[r²SCAN] PbNa2Ge2Te4 [C2/m]: mean distance from the Na site to its 14 nearest neighbours = 3.734 Å
[HSE] Zn2PbNa2S4 [C2/m]: mean distance from the Na site to its 14 nearest neighbours = 3.514 Å